Relaxed structures from a DFT study of these cases:
- bulk polar (Pca21) Hf0.5Zr0.5O2; ordered alloy, stress-free
- bulk fcc Pt; stress-free
- a shorted capacitor of polar (Pca21) Hf0.5Zr0.5O2 (111) between Pt(111) electrodes; 6 cation planes thick, ordered alloy, fcc Pt strained to fit the film, abrupt single-domain model

They can include metastable forms, forms that only their symmetry keeps from distorting, and reference structures, such as a clean host or a free molecule. Many lattices were held, and may come from another functional. Learned potentials proposed many of the starting structures, and made any amorphous part.

A periodic stack of film and electrode (12 Hf, 47 O, 35 Pt and 12 Zr atoms), relaxed in r2SCAN+rVV10 with its third lattice vector free:
106
Lattice="-3.4862 6.227 0 -7.2698 0 0 -3.4265 -2.6183 29.9888" pbc="T T T"
O -9.292 4.9 0.678
O -5.891 5.296 0.653
O -3.382 1.663 0.751
O -7.774 2.649 1.047
O -7.568 0.049 1.949
O -5.443 3.082 1.985
O -4.305 -0.043 2.294
O -2.386 3.138 2.688
Hf -5.886 5.105 2.706
Hf -4.018 1.93 2.84
Zr -7.82 2.021 2.935
Zr -9.526 5.133 2.92
O -2.183 0.78 3.548
O -7.417 4.025 3.562
O -4.214 4.535 3.712
O -6.012 1.148 3.862
O -3.743 2.258 5.008
O -9.425 4.961 5.107
O -8.051 2.187 5.279
O -6.017 5.173 5.31
Hf -7.68 4.133 5.749
Zr -4.24 4.144 5.701
Zr -2.383 0.919 5.806
Hf -6.119 0.961 5.902
O -7.786 -0.116 6.383
O -5.894 2.956 6.505
O -4.3 0.247 6.603
O -8.41 4.101 7.621
O -9.222 1.373 7.807
O -3.883 3.981 7.885
O -6.293 0.949 8.108
O -6.108 5.073 8.486
Hf -7.965 -0.244 8.601
Zr -4.469 -0.236 8.713
Zr -5.844 2.989 8.753
Hf -9.592 3.025 8.946
O -4.134 1.794 9.277
O -9.651 5.128 9.632
O -7.636 2.725 9.724
O -8.557 0.202 10.467
O -5.219 3.555 10.684
O -3.967 -0.23 10.846
O -9.774 3 11.048
O -6.125 0.949 11.496
Hf -4.198 1.819 11.515
Zr -7.946 1.866 11.665
Zr -9.3 5.061 11.767
Hf -5.793 5.129 11.876
O -7.538 3.889 12.286
O -9.702 0.996 12.602
O -11.118 4.957 12.638
O -4.859 2.46 13.282
O -5.09 -0.511 13.654
O -7.516 1.887 13.8
O -2.478 -1.082 14.03
O -9.559 3.209 14.313
Hf -7.665 3.95 14.502
Zr -11.427 3.951 14.644
Zr -9.255 0.948 14.699
Hf -5.827 1.036 14.704
O -7.461 -0.227 15.108
O -3.894 1.352 15.378
O -5.968 3.052 15.431
Pt -4.616 -1.474 17.16
Pt -8.662 2.108 17.289
Pt -9.282 -0.57 17.406
Pt -6.663 0.258 17.402
Pt -10.7 3.882 17.416
Pt -3.984 1.209 17.455
Pt -6.072 3.013 17.505
Pt -5.515 -0.449 19.806
Pt -10.175 0.45 19.832
Pt -7.558 1.328 19.801
Pt -4.939 2.224 19.823
Pt -9.572 3.12 19.835
Pt -6.975 4.003 19.821
Pt -8.126 -1.337 19.863
Pt -4.462 -1.297 22.181
Pt -9.128 -0.395 22.212
Pt -6.5 0.477 22.229
Pt -11.156 1.378 22.19
Pt -8.514 2.259 22.178
Pt -5.905 3.149 22.233
Pt -10.564 4.038 22.242
Pt -8.079 -1.292 24.607
Pt -5.467 -0.407 24.593
Pt -10.109 0.501 24.581
Pt -7.491 1.389 24.568
Pt -12.153 2.263 24.598
Pt -9.547 3.167 24.591
Pt -6.921 4.064 24.604
Pt -11.153 1.397 26.939
Pt -4.501 -1.34 26.956
Pt -9.109 -0.408 27.022
Pt -8.53 2.244 26.964
Pt -6.509 0.444 27.059
Pt -13.209 3.137 27.134
Pt -7.135 -2.198 27.185
O -4.701 -1.375 29.026
O -11.011 1.437 29.024
O -7.489 1.312 29.566
Hf -5.588 0.358 29.774
O -9.347 -1.555 29.868
Zr -9.385 0.474 29.913
Hf -7.234 3.322 29.928
Zr -11.145 3.492 29.919

A periodic stack of film and electrode (12 Hf, 47 O, 35 Pt and 12 Zr atoms), relaxed in r2SCAN+rVV10 with its third lattice vector free:
106
Lattice="-3.4862 6.227 0 -7.2698 0 0 -3.0609 -2.8647 29.9008" pbc="T T T"
O -2.27 0.962 0.152
O -9.301 5.188 0.431
O -5.584 4.748 0.66
O -4.933 1.509 0.817
O -7.516 2.955 1.231
O -0.357 0.014 1.846
O -2.834 3.13 1.8
O -7.31 5.942 2.191
Zr -9.308 4.993 2.557
Hf -3.992 1.755 2.765
Hf -5.417 5.18 2.823
Zr -7.376 1.968 2.956
O -5.564 3.11 3.018
O -2.017 1.086 3.472
O -5.818 0.612 3.669
O -8.078 3.927 3.753
O -3.622 4.627 3.822
O -4.002 1.851 4.946
O -5.896 5.184 4.928
O -7.512 1.933 5.139
Zr -2.116 1.059 5.638
Zr -4.018 4.001 5.715
Hf -5.795 1.025 5.832
Hf -7.491 3.999 5.763
O -9.451 3.255 5.915
O -7.457 -0.294 6.273
O -4.268 -0.225 6.465
O -5.724 3.029 6.47
O -9.052 1.233 7.694
O -7.852 3.829 7.808
O -6.049 0.951 7.957
O -3.756 3.938 7.968
Hf -7.739 -0.275 8.54
O -5.869 5.09 8.521
Zr -4.246 -0.293 8.639
Zr -5.778 2.996 8.73
Hf -9.404 2.931 8.852
O -3.954 1.7 9.222
O -9.395 5.06 9.526
O -7.479 2.387 9.722
O -8.314 -0.008 10.479
O -5.134 3.401 10.676
O -3.781 -0.332 10.824
O -9.614 2.903 10.955
O -5.943 0.806 11.523
Hf -4.032 1.71 11.45
Zr -7.783 1.711 11.635
Zr -9.132 4.949 11.705
Hf -5.624 5.006 11.844
O -7.399 3.761 12.249
O -9.533 0.889 12.569
O -10.94 4.782 12.62
O -4.671 2.317 13.26
O -4.943 -0.672 13.637
O -7.345 1.77 13.783
O -2.315 -1.205 13.995
O -9.39 3.057 14.35
Hf -7.496 3.816 14.454
Zr -11.258 3.826 14.601
Zr -9.09 0.825 14.667
Hf -5.653 0.901 14.653
O -7.306 -0.346 15.078
O -3.731 1.181 15.363
O -5.787 2.923 15.409
Pt -4.454 -1.608 17.151
Pt -8.495 1.968 17.288
Pt -9.104 -0.7 17.387
Pt -6.492 0.13 17.398
Pt -3.82 1.067 17.436
Pt -10.528 3.75 17.401
Pt -5.925 2.895 17.472
Pt -8.011 -1.544 19.831
Pt -5.398 -0.665 19.82
Pt -10.065 0.24 19.804
Pt -7.438 1.118 19.814
Pt -4.82 2.012 19.795
Pt -9.45 2.904 19.82
Pt -6.853 3.785 19.791
Pt -4.359 -1.512 22.192
Pt -9.011 -0.622 22.17
Pt -11.039 1.161 22.155
Pt -8.388 2.031 22.193
Pt -5.793 2.924 22.192
Pt -10.445 3.817 22.193
Pt -6.366 0.24 22.277
Pt -3.275 -2.344 24.542
Pt -9.948 0.328 24.511
Pt -7.92 -1.486 24.553
Pt -7.345 1.222 24.6
Pt -11.98 2.084 24.561
Pt -9.38 3.007 24.581
Pt -5.311 -0.573 24.755
Pt -8.75 -0.355 26.877
Pt -10.825 1.419 26.876
Pt -4.108 -1.246 27.033
Pt -8.213 2.36 27.032
Pt -12.85 3.174 27.006
Pt -6.213 0.488 27.096
Pt -6.804 -2.17 27.196
O -10.592 1.25 28.934
O -10.46 -1.332 29.075
O -6.788 0.778 29.153
Zr -8.871 0.045 29.563
Hf -7.03 2.955 29.682
Hf -4.894 0.063 29.816
Zr -10.421 3.138 29.865
